First-principles data

formula  symmetry  method  result
FeYBaO4  Pnma  r2SCAN+U  heat of formation -2.96 eV atom⁻¹
Rb2(C6HO4Cl2)2(C6H2O4Cl2)·6H2O  P-1  r2SCAN+rVV10 shifted to the HSE06 gap  computed offset of the absorption onset above the band gap 0.00 eV; E_onset (direct absorption, α = 10/μm) 2.04 eV; ideal solar cell efficiency η (thickness L = 0.5 μm, direct absorption) 22.3 %